Simulation summary

YScCu (space group I4mm) by OFR2 -> formation energy -0.12 eV per atom
LiAgCdSiSe3Te (space group P1) by optB86b-vdW -> calculated band gap 0.83 eV
In$_2$Al$_3$As$_2$Sb$_3$ (space group R3m), -3% biaxial strain in the (0001) plane by DFT-r2SCAN -> volume 27.8 Å³ per atom
K$_2$ZrH$_6$ (space group P$\bar{6}$2m) by PET-OMat-S+D3(BJ) (machine-learned potential) -> formation energy -0.41 eV per atom